Calculated properties

Compound & Method & Transition-state energy relative to the gas-phase reactant [eV] \\
\hline
the reaction C2H6* → 2 CH3* on Rh(111) & RPBE//rev-vdW-DF2 & 2.57 \\